{"formula": "RbTbZnTe3", "sg": "Cmcm, No. 63", "xc": "HSE06", "remark": "4f levels left out", "calculated E_gap [eV]": 2.04}